First-principles data

formula	system	method	remark	result
amorphous In-Ga-Zn-O (In:Ga:Zn = 3:2:1)	Ga atom (bonded to 4 O; 3.10 Å from the defect) at an O vacancy holding one H (charge -1; as H on metal; the missing O was bonded to 2 In and 1 Ga; nearest metals Ga at 1.7 Å, In at 1.8 Å, In at 2.2 Å, Ga at 3.1 Å and Ga at 3.4 Å)	LAK on r²SCAN geometries	such values missed their lab check; a learned potential made the glass; it may ionize in a larger cell; metals trap two of the electrons, and in HSE06 such forms are almost never as stable as charge +1	quadrupole coupling C_Q of ⁷¹Ga -18.8 MHz
amorphous Ga2O3	Ga atom (bonded to 4 O; 3.28 Å from the defect) at interstitial H (charge -1; as H on metal; nearest metals Ga at 1.6 Å, Ga at 1.8 Å, Ga at 2.8 Å, Ga at 2.9 Å and Ga at 3.0 Å)	HSE06 on r²SCAN geometries	such values missed their lab check; a learned potential made the glass; usually not the lowest form at this charge	quadrupole coupling C_Q of ⁷¹Ga -14.9 MHz
amorphous In-Ga-Zn-O (In:Ga:Zn = 2:3:1)	Ga atom (neighbours O at 1.78, 1.81 and 1.90 Å; H at 1.67 Å; nearest metal Ga at 3.09 Å; 1.67 Å from the defect) at an O vacancy holding one H (charge +1; as H on metal; the missing O was bonded to 2 In and 1 Ga; nearest metals Ga at 1.9 Å, In at 1.9 Å, In at 2.5 Å, Ga at 2.9 Å and Zn at 3.0 Å)	HSE06 on r²SCAN geometries	such values missed their lab check; a learned potential made the glass; the sign means little, as η is near 1	quadrupole coupling C_Q of ⁷¹Ga -26.9 MHz; field-gradient asymmetry η 0.92
amorphous In-Ga-Zn-O (In:Ga:Zn = 3:1:1)	Ga atom (with a share of the trapped electrons; neighbours O at 1.89, 1.91 and 1.93 Å; nearest metal Zn at 2.43 Å; 4.11 Å from the defect) at interstitial H (charge -1; as a hydroxyl; nearest metals In at 2.6 Å, Zn at 2.8 Å, In at 2.8 Å, In at 2.9 Å and In at 3.0 Å)	HSE06 on r²SCAN geometries	such values missed their lab check; a learned potential made the glass; it may ionize in a larger cell; metals trap two of the electrons, and in HSE06 such forms are almost never as stable as charge +1; includes a lasting rearrangement of the glass	quadrupole coupling C_Q of ⁷¹Ga -22.4 MHz; field-gradient asymmetry η 0.42
amorphous In-Ga-Zn oxide (In:Ga:Zn = 1:2:1)	Ga atom (bonded to 4 O; 3.53 Å from the defect) at interstitial H (charge +1; as a hydroxyl; nearest metals Ga at 2.5 Å, In at 2.7 Å, In at 3.0 Å, Zn at 3.0 Å and Ga at 3.1 Å)	r²SCAN	such values missed their lab check; a learned potential made the glass	quadrupole coupling C_Q of ⁷¹Ga 8.5 MHz; field-gradient asymmetry η 0.32
amorphous In-Ga-Zn-O (In:Ga:Zn = 1:4:1)	Ga atom (bonded to 5 O; 3.86 Å from the defect) at interstitial H (charge +1; as a hydroxyl; nearest metals Zn at 2.4 Å, Ga at 2.6 Å, In at 2.7 Å, Ga at 2.9 Å and Ga at 3.3 Å)	r²SCAN	such values missed their lab check; a learned potential made the glass	quadrupole coupling C_Q of ⁷¹Ga -25.9 MHz; field-gradient asymmetry η 0.80
amorphous gallium zinc oxide with an atomic Ga:Zn ratio of 5:1	Ga atom (bonded to 5 O at 1.85 to 2.20 Å), quenched, defect-free, sample ID 4	HSE06 on r²SCAN geometries	such values missed their lab check; a learned potential made the glass	quadrupole coupling C_Q of ⁷¹Ga 20.0 MHz
amorphous indium gallium oxide with an atomic In:Ga ratio of 1:1	Ga atom (bonded to 5 O at 1.85 to 2.25 Å), quenched, defect-free, sample ID 5	HSE06 on r²SCAN geometries	such values missed their lab check; a learned potential made the glass	quadrupole coupling C_Q of ⁷¹Ga -12.6 MHz
amorphous gallium zinc oxide with an atomic Ga:Zn ratio of 2:1	Ga atom (bonded to 3 O and 1 H; to 4 O without the defect; 1.73 Å from the defect) at an O vacancy holding two H (charge 0; as two H on metals; the missing O was bonded to 3 Ga; nearest metals Ga at 1.8 Å, Ga at 2.1 Å, Ga at 2.2 Å, Zn at 3.4 Å and Ga at 3.5 Å)	r²SCAN	such values missed their lab check; a learned potential made the glass	quadrupole coupling C_Q of ⁷¹Ga 27.9 MHz; field-gradient asymmetry η 0.78
amorphous indium gallium oxide with an atomic In:Ga ratio of 1:5	Ga atom (bonded to 4 O; 2.54 Å from the defect) at an O vacancy holding one H (charge -1; as H on metal; the missing O was bonded to 1 In and 2 Ga; nearest metals Ga at 1.4 Å, Ga at 1.6 Å, In at 2.4 Å, Ga at 2.8 Å and Ga at 3.4 Å)	LAK on r²SCAN geometries	such values missed their lab check; a learned potential made the glass; metals trap two of the electrons, and in HSE06 such forms are almost never as stable as charge +1	quadrupole coupling C_Q of ⁷¹Ga 21.9 MHz
amorphous gallium zinc oxide with an atomic Ga:Zn ratio of 1:1	Ga atom (neighbours O at 1.88, 1.88, 1.89 and 1.95 Å; nearest metal Zn at 3.02 Å; 2.27 Å from the defect) at an O vacancy (charge +2; the missing O was bonded to 1 Ga and 2 Zn; nearest metals Ga at 2.3 Å, Zn at 2.4 Å, Zn at 2.9 Å, Ga at 2.9 Å and Ga at 3.1 Å)	HSE06 on r²SCAN geometries	such values missed their lab check; a learned potential made the glass	quadrupole coupling C_Q of ⁷¹Ga 59.3 MHz; field-gradient asymmetry η 0.11
amorphous gallium zinc oxide with an atomic Ga:Zn ratio of 1:2	Ga atom (with a share of the trapped electrons; neighbours O at 1.90, 1.91 and 1.94 Å; nearest metal Zn at 2.44 Å; 2.34 Å from the defect) at interstitial H (charge -1; as a hydroxyl; nearest metals Ga at 2.3 Å, Ga at 2.5 Å, Ga at 2.5 Å, Zn at 3.0 Å and Zn at 3.5 Å)	LAK on r²SCAN geometries	such values missed their lab check; a learned potential made the glass; metals trap two of the electrons, and in HSE06 such forms are almost never as stable as charge +1	quadrupole coupling C_Q of ⁷¹Ga -25.2 MHz; field-gradient asymmetry η 0.32